A Zn atom (bonded to 5 O; to 4 O without the defect; 3.15 Å from the defect) at an O vacancy (charge +2; the missing O was bonded to 1 In and 3 Zn; nearest metals Zn at 2.0 Å, Zn at 2.1 Å, Zn at 2.5 Å, In at 2.8 Å and In at 2.9 Å) in amorphous In-Zn oxide (In:Zn = 1:2) was studied in DFT (r2SCAN) (remark: such values missed their lab check; a learned potential made the glass; includes a lasting rearrangement of the glass), where its quadrupole coupling C_Q of ⁶⁷Zn equals 14.4 MHz and its field-gradient asymmetry η equals 0.71. Within HSE06 on r2SCAN geometries, a Zn atom (bonded to 3 O; to 4 O without the defect; 1.90 Å from the defect) at an O vacancy (charge 0; the missing O was bonded to 4 Zn; nearest metals Zn at 1.5 Å, Zn at 1.8 Å, Zn at 1.9 Å, Zn at 2.5 Å and Zn at 3.3 Å) in amorphous Ga-Zn-O with Ga:Zn = 1:5 (remark: such values missed their lab check; a learned potential made the glass) is found to have a quadrupole coupling C_Q of ⁶⁷Zn of -14.1 MHz. Within HSE06 on r2SCAN geometries, a Zn atom (bonded to 4 O; 2.92 Å from the defect) at an O vacancy with one H 3.2 Å away (charge -1; as H on metal; the missing O was bonded to 4 Zn; the metals nearest to the vacant site are Zn at 1.5 Å, Zn at 1.6 Å, Zn at 2.0 Å, Zn at 2.7 Å and Zn at 3.2 Å) in amorphous In-Zn-O with In:Zn = 1:3 (remark: such values missed their lab check; a learned potential made the glass; it may ionize in a larger cell; metals trap two of the electrons, and in HSE06 such forms are almost never as stable as charge +1) is found to have a quadrupole coupling C_Q of ⁶⁷Zn of 17.8 MHz. Within HSE06 on r2SCAN geometries, a Zn atom (bonded to 3 O; to 4 O without the defect; 2.36 Å from the defect) at interstitial H (charge -1; as H on metal; nearest metals Ga at 1.5 Å, Zn at 2.4 Å, Ga at 2.5 Å, Ga at 2.9 Å and Ga at 3.3 Å) in amorphous Ga-Zn oxide (Ga:Zn = 2:1) (remark: such values missed their lab check; a learned potential made the glass; usually not the lowest form at this charge) is found to have a quadrupole coupling C_Q of ⁶⁷Zn of 56.2 MHz. Within HSE06 on r2SCAN geometries, a Zn atom (bonded to 4 O; 3.78 Å from the defect) at an O vacancy (charge +2; the missing O was bonded to 2 In and 1 Zn; nearest metals In at 2.3 Å, Zn at 2.6 Å, Zn at 2.8 Å, In at 2.9 Å and Zn at 3.2 Å) in amorphous phase of In-Ga-Zn-O with 2:1:2 cation stoichiometry (remark: such values missed their lab check; a learned potential made the glass) is found to have a quadrupole coupling C_Q of ⁶⁷Zn of 30.8 MHz. A Zn atom (bonded to 5 O at 1.96 to 2.28 Å) in amorphous phase of In-Ga-Zn-O with 1:3:6 cation stoichiometry (pristine, quenched model 6) was studied in LAK on r2SCAN geometries (remark: such values missed their lab check; a learned potential made the glass; the sign means little, as η is near 1), where its quadrupole coupling C_Q of ⁶⁷Zn equals 16.0 MHz. A Zn atom (bonded to 4 O; 2.39 Å from the defect) at interstitial H (charge -1; as H on metal; nearest metals Zn at 1.6 Å, In at 2.0 Å, Zn at 2.4 Å, Zn at 2.7 Å and Zn at 3.1 Å) in amorphous In-Zn-O with In:Zn = 1:1 was studied in HSE06 on r2SCAN geometries (remark: such values missed their lab check; a learned potential made the glass; usually not the lowest form at this charge; includes a lasting rearrangement of the glass), where its quadrupole coupling C_Q of ⁶⁷Zn equals -22.6 MHz. Within HSE06 on r2SCAN geometries, a Zn atom (bonded to 4 O; 3.49 Å from the defect) at an O vacancy holding one H (charge +1; as H on metal; the missing O was bonded to 1 Ga and 2 Zn; nearest metals Ga at 1.7 Å, Zn at 2.0 Å, Zn at 2.1 Å, Ga at 3.0 Å and Zn at 3.4 Å) in amorphous Ga-Zn-O with Ga:Zn = 1:2 (remark: such values missed their lab check; a learned potential made the glass) is found to have a quadrupole coupling C_Q of ⁶⁷Zn of 23.3 MHz. A Zn atom (bonded to 4 O at 1.91 to 2.07 Å) in amorphous phase of In-Ga-Zn-O with 2:1:3 cation stoichiometry (pristine, quenched model 3) was studied in r2SCAN with semicore states (remark: such values missed their lab check; a learned potential made the glass; the sign means little, as η is near 1), where its quadrupole coupling C_Q of ⁶⁷Zn equals 18.7 MHz. A Zn atom (with a share of the trapped electrons; neighbours O at 1.98, 2.00 and 2.00 Å; nearest metal Zn at 2.58 Å; 1.64 Å from the defect) at an O vacancy (charge 0; the missing O was bonded to 4 Zn; nearest metals Zn at 1.6 Å, Zn at 1.6 Å, Zn at 1.7 Å, Zn at 2.1 Å and Ga at 3.5 Å) in amorphous In-Ga-Zn oxide (In:Ga:Zn = 5:1:6) was studied in LAK on r2SCAN geometries (remark: such values missed their lab check; a learned potential made the glass; the sign means little, as η is near 1), where its quadrupole coupling C_Q of ⁶⁷Zn equals 13.0 MHz and its field-gradient asymmetry η equals 0.98. A Zn atom (bonded to 4 O; 2.49 Å from the defect) at an O vacancy (charge +2; the missing O was bonded to 2 Ga and 1 Zn; nearest metals Ga at 1.7 Å, Ga at 2.3 Å, Zn at 2.5 Å, Ga at 3.4 Å and Zn at 3.7 Å) in amorphous phase of In-Ga-Zn-O with 2:3:1 cation stoichiometry was studied in HSE06 on r2SCAN geometries (remark: such values missed their lab check; a learned potential made the glass; includes a lasting rearrangement of the glass), where its quadrupole coupling C_Q of ⁶⁷Zn equals -22.9 MHz. A Zn atom (bonded to 4 O; 3.78 Å from the defect) (the higher in coupling of 2 such) at an O vacancy (charge +2; the missing O was bonded to 3 In; nearest metals In at 2.0 Å, In at 2.3 Å, Zn at 3.3 Å, In at 3.3 Å and In at 3.6 Å) in amorphous In-Zn-O with In:Zn = 2:1 was studied in HSE06 on r2SCAN geometries (remark: such values missed their lab check; a learned potential made the glass; the structure isn't a minimum in HSE06; includes a lasting rearrangement of the glass), where its quadrupole coupling C_Q of ⁶⁷Zn equals 15.9 MHz. A Zn atom (bonded to 4 O at 1.94 to 2.05 Å) in amorphous Ga-Zn-O with Ga:Zn = 1:1 (pristine, quenched model 7) was studied in LAK on r2SCAN geometries (remark: such values missed their lab check; a learned potential made the glass), where its quadrupole coupling C_Q of ⁶⁷Zn equals 23.2 MHz. Within LAK on r2SCAN geometries, a Zn atom (with a share of the trapped electrons; neighbours O at 1.86, 1.92 and 1.93 Å; nearest metal Zn at 2.81 Å; 3.41 Å from the defect) at an O vacancy (charge 0; the missing O was bonded to 4 Zn; nearest metals Zn at 1.6 Å, Zn at 1.7 Å, Zn at 1.8 Å, Zn at 2.0 Å and Zn at 3.4 Å) in amorphous In-Zn-O with In:Zn = 1:5 (remark: such values missed their lab check; a learned potential made the glass) is found to have a quadrupole coupling C_Q of ⁶⁷Zn of 55.7 MHz and a field-gradient asymmetry η of 0.22. Within HSE06 on r2SCAN geometries, a Zn atom (bonded to 4 O; 3.11 Å from the defect) at an O vacancy holding one H (charge +1; as H on metal; the missing O was bonded to 1 Ga and 2 Zn; nearest metals Ga at 1.8 Å, Zn at 2.1 Å, Zn at 2.8 Å, Zn at 3.2 Å and Zn at 3.3 Å) in amorphous phase of In-Ga-Zn-O with 1:1:4 cation stoichiometry (remark: such values missed their lab check; a learned potential made the glass) is found to have a quadrupole coupling C_Q of ⁶⁷Zn of 43.8 MHz. A Zn atom (bonded to 4 O; 2.46 Å from the defect) at interstitial H (charge -1; as a hydroxyl; nearest metals Ga at 2.3 Å, Zn at 2.5 Å, Ga at 2.5 Å, Ga at 2.8 Å and Zn at 3.0 Å) in amorphous phase of In-Ga-Zn-O with 1:1:2 cation stoichiometry was studied in HSE06 on r2SCAN geometries (remark: such values missed their lab check; a learned potential made the glass; metals trap two of the electrons, and in HSE06 such forms are almost never as stable as charge +1; includes a lasting rearrangement of the glass), where its quadrupole coupling C_Q of ⁶⁷Zn equals 9.4 MHz.